Calculated properties

## CrF3 (space group Pnma)
r2SCAN+U results
mean atomic volume: 11.9 Å³ per atom

## InTi₄N₅ (space group C2)
r²SCAN results
mean atomic volume: 11.3 Å³ per atom